Rb<sub>2</sub>NaLiTe<sub>2</sub> [P-4m2]
functional: DFT (r2SCAN)
remark: doubtful
hole mass (harmonic mean over directions): 0.978 m_e